With LDA, we obtain for I₆VZr [P3̄1m, #162] (remark: not the ground state) a formation energy of -1.14 eV/atom.
Calculations on C₃NbTiW [Cm, #8] with r²SCAN yield a formation energy of -0.24 eV/atom.